trigonal InGaTe in P3m1, trigonal
functional: HSE06
density of states N(E) averaged over approximately EF ± 0.2 eV: 0.280 states/eV per atom
average Fermi velocity: 8.469 10⁵ m/s

monoclinic CaBiTeSeBr in C2/m, monoclinic
functional: r2SCAN+D3(BJ)
remark: doubtful: it includes the strain energy of another functional's geometry
E_mix (ref. CaBiSe2Br and CaBiTe2Br, both C2/m): 0.272 meV/atom

tetragonal Nb3Mo in P4/mmm, tetragonal
functional: SevenNet-l3i5 (machine-learned potential)
volume: 17.7 Å³/atom

monoclinic Co2Ge3O8 in C2/m, monoclinic, (100) slab, 14.3-Å-thick slab
functional: PBEsol
total magnetic moment per atom: 0.46 μB per atom

famatinite-type In0.25Ga0.75N, (100) slab, 4.6-Å-thick slab
functional: r²SCAN
ionization energy: 4.89 eV

Ba2RuAlO6 in Fm-3m
functional: LDA
remark: not the ground state; doubtful
volume: 11.8 Å³/atom

calcium titanate-type magnesium aluminium oxide, S-on-O substitution (S_{O}) (next to 4 Al), 2.5% S substitution
functional: GW (G0W0@r2SCAN)
calculated largest eigenvalue gap in the neighborhood of the Fermi level: 7.395 eV
calculated energy of the lowest unoccupied state relative to the highest occupied state: 7.395 eV

Y2Pt4Al3Ge in P-4m2, neutral Ge interstitial, 30-atom cell, from the pure elements
functional: MS1
remark: doubtful: it includes the strain energy of another functional's geometry
formation energy E_f: 2.40 eV

orthorhombic MnFe4Ni in Amm2, orthorhombic
functional: PBEsol
remark: without LO-TO splitting
maximum zone-center phonon frequency (no LO-TO splitting): 321 cm^-1

monoclinic CoNi2Si3 in P2_1/m, monoclinic
functional: WC
density of states N(E) averaged over approximately EF ± 0.4 eV: 0.269 states/eV per atom

Yb2FeS4 in Fd-3m
functional: r²SCAN
density of states N(E) averaged over approximately EF ± 0.4 eV: 0.945 states/eV per atom
spin polarization near the Fermi level: 15.43 %
highest spin moment of any atom: 3.684 μ_B

tetragonal Zr4CoNi in I422, tetragonal
functional: PBEsol
volume: 17.6 Å³/atom

rhombohedral NaScAg2Cl6 in R3, rhombohedral, Hg-on-Ag substitution (Hg_{Ag}) (site 2 of 2), 1 out of 8
functional: HSE06
calculated largest eigenvalue gap in the neighborhood of the Fermi level: 1.743 eV
calculated energy of the lowest unoccupied state relative to the highest occupied state: 1.207 eV
total spin magnetic moment of the cell: 1 μ_B
highest spin moment of any atom: 0.446 μ_B

Au3In2Sn, (010)-oriented film, with a thickness of about 8 Å, orientation given in the ordered crystal's own axes
functional: MS-PBEl
workfunction: 3.90 eV

hexagonal MgScCu2 in P6_3/mmc, hexagonal, (10-10) slab, 7.6-Å-thick slab
functional: r²SCAN
surface energy per unit area: 1.67 J m-2

monoclinic Mg2Pd3Zn4 in C2/m, monoclinic, (010) slab, 3.9-Å-thick slab
functional: optB88-vdW
calculated VBM–CBM gap: 0.00 eV

monoclinic AuO in C2/c, monoclinic, (001) slab, 7.7-Å-thick slab
functional: r²SCAN
mean nearest-neighbour distance: 1.985 Å
film thickness t from the outermost nuclear positions: 6.433 Å
minimum nearest-neighbour distance: 1.957 Å

WMnFeAl in F-43m, neutral Mn-on-W antisite, 32-atom cell
functional: r²SCAN
remark: doubtful: the run may have ended in a false, metastable or unconverged electronic or spin state
density of states N(E) averaged over approximately EF ± 0.4 eV: 0.668 states/eV per atom
spin polarization near the Fermi level: 6.60 %
total spin magnetic moment of the cell: 18.98 μ_B
highest spin moment of any atom: 3.489 μ_B

KZnP, (11-20)-oriented film, ~10 Å thick, indexed on the ordered crystal's axes, outermost K replaced by Cs
functional: r²SCAN
electron affinity: 1.56 eV

tetragonal CaPt3B in P4mm, tetragonal, S-on-B substitution (S_{B}), 1 out of 8
functional: PBEsol
remark: doubtful
substitutional energy: -0.07 eV

Zr2AsN in P4/mmm
functional: PBEsol
B0: 166 GPa

monoclinic V4Cr5 in C2/m, monoclinic
functional: vdW-DF2
density of states N(E) averaged over approximately EF ± 0.4 eV: 0.895 states/eV per atom

vacancy-ordered double perovskite rubidium hexachloroplatinate(IV), K replacing Rb, sublattice concentration 1/8
functional: evGW0@r2SCAN
calculated largest eigenvalue gap in the neighborhood of the Fermi level: 4.802 eV
calculated energy of the lowest unoccupied state relative to the highest occupied state: 4.802 eV

trigonal Pb2CdSe3 in P-3m1, trigonal, neutral Cd self-interstitial (Cd_{i}), supercell of 24 atoms
functional: HSE06
calculated largest eigenvalue gap in the neighborhood of the Fermi level: 0.345 eV
calculated energy of the lowest unoccupied state relative to the highest occupied state: 0.345 eV

tetragonal BaSrW2O8 in I-4m2, tetragonal, neutral missing O atom (V_{O}) (site 2 of 2), 36-atom simulation cell, with respect to the elemental phases
functional: LAK
remark: doubtful: it includes the strain energy of another functional's geometry
formation energy E_f: 5.24 eV

monoclinic PbSnS2 in P2_1/c, monoclinic, nanosheet, 2 layers thick
functional: rVV10
ionization energy: 4.64 eV

triclinic Ba2SiGeTe6 in P1, triclinic
functional: LDA
remark: doubtful: it includes the strain energy of another functional's geometry
E_mix (ref. BaSiTe3 and BaGeTe3, both P-1): 1.814 meV/atom

monoclinic AgNb3O8 in Cm, monoclinic
functional: GAM
average electronic part of the relative permittivity: 5.016
static refractive index n(0) averaged over directions: 2.240

Co2Zr3Si4 in C2/m, Mo substituting for Zr (13-fold site), 1 in 9
functional: r2SCAN+SOC
density of states N(E) averaged over approximately EF ± 0.4 eV: 0.564 states/eV per atom

monoclinic HfS2Cl2 in C2/m, monoclinic
functional: HSE06+D3
calculated VBM–CBM gap: 2.61 eV

monoclinic BaZrSiO5 in C2/c, monoclinic, neutral interstitial H (H_{i}), supercell of 32 atoms
functional: r²SCAN
total spin magnetic moment of the cell: 1 μ_B

trigonal ordered Ta1.75Nb0.25N in P3m1, trigonal, neutral missing Ta atom (V_{Ta}) (site 6 of 7), 48-atom simulation cell, with respect to the elemental phases
functional: PBEsol
formation energy E_f: 2.75 eV